Rb₂Cu(H₂P₂O₇)₂·2H₂O(100) slab (P1̄), outermost layer H (out of HO), subsurface O (out of HO) and Rb, from the bulk band edges
functional: r²SCAN
ionization energy: 5.41 eV

corundum (Al₂O₃), nearest-neighbor Ga_Al–Hᵢ pair
functional: HSE06
remark: some electrons of Ga_Al–H_i(-2) may be the host's own
total magnetic moment in charge state -2: 1 μB

GaGeAsS(0001) slab (P3m1), outermost layer As, subsurface Ge, from the bulk band edges
functional: r2SCAN+rVV10
ionization energy: 5.31 eV

hexagonal La2O3 (P-3m1), Zr on La's site next to interstitial O
functional: PBE0
(+2/+1) double donor level above the valence band: 0.92 eV
(+1/-1) transition level above the valence band: 2.31 eV

SnBi₁₂O₂₀ (I23), hole trapped by its own lattice distortion
functional: r²SCAN
polaron self-trapping energy: 0.27 eV
level position above the VBM: 1.02 eV
distortion energy E_dist: 0.75 eV

GaTe0.886S0.114 (P63/mmc), random alloy
functional: r2SCAN+rVV10
mean nearest-neighbour Ga–Te distance: 2.66 Å
mean nearest-neighbour Ga–S distance: 2.38 Å

Ca₂GeSiN₄ (I4̄), V_Ca, Wyckoff site 2c, atomic coordinates 0, 0.5, 0.25
functional: DD-RSH-CAM
(-1/-2) double acceptor level above the valence band: 1.33 eV
(-1/-2) double acceptor level below the conduction band: 4.23 eV

Sr₂CN₂Cl₂ (C2/m), V_N
functional: HSE06
(+1/0) donor level above the valence band: 4.21 eV
(+1/0) donor level below the conduction band: 1.25 eV
(0/-1) acceptor level above the valence band: 4.85 eV
(0/-1) acceptor level below the conduction band: 0.61 eV
(-1/-2) double acceptor level above the valence band: 5.42 eV
(-1/-2) double acceptor level below the conduction band: 0.04 eV

Sn₅Se₇(100) slab (C2/m), outermost layer Sn, subsurface Se
functional: r2SCAN+rVV10
workfunction: 4.43 eV

Sn₃NiHf₅(101̄1) slab (P6₃/mcm), outermost layer Sn, subsurface Hf and, on the other side, outermost layer Hf₂Ni, subsurface Sn
functional: r²SCAN
average surface energy of the two slab faces: 1.67 J/m2
mean tensile surface stress τ (in-plane average): 2.7 N/m

AgBi₃O₁₀P₂ (P1), Pb_Bi, site 1a: 0.18 0.59 0.07
functional: r2SCAN with HSE06 band edges
remark: further charges may be stable
E_ZPL (electron capture, initial charge 0): 2.61 eV
relaxation energy for electron capture in charge state 0: 1.06 eV
⟨ħω⟩ (e⁻ capture, initial q = 0): 53 meV
classical barrier for nonradiative electron capture in the 0 charge state: 0.57 eV
peak photon energy emitted if electron capture by the 0 charge state is radiative: 1.55 eV
emission bandwidth at room temperature for electron capture by a center of charge 0: 0.63 eV

ZnMg₂SeS₂(110) slab (Cmc2₁), outermost layer MgZnSeS, subsurface Mg₂S₂, from the bulk band edges
functional: HSE06
conduction band minimum below the vacuum level: 3.17 eV

PtGe2 (Pnnm), (110) surface, ending in Ge over Ge and 2 Pt
functional: r²SCAN
azimuthally averaged tensile surface stress: -0.2 N/m

GeSi3 (P-4m2), Ga on Ge's site, in the growth that favours it most
functional: r2SCAN with HSE06 band edges
formation energy (charge 0, Fermi level at VBM): 0.86 eV
formation energy (charge -1, Fermi level at VBM): 0.89 eV

tau-MnAl (P4/mmm), dilute Ga solute
functional: r²SCAN
remark: it replaces Al
dissolution energy at saturation: 0.01 eV
solute relaxation volume: 0.3 Å³ per solute atom

GaCuRh₂(110) slab (Fm3̄m), outermost layer GaCuRh2, subsurface GaCuRh2
functional: r²SCAN
azimuthally averaged tensile surface stress: 2.8 N/m